Computed values

NaBi2S3F in P2_1/m
functional: GGA-PBEsol
mean distance from the Na site to its 8 nearest neighbours: 3.018 Å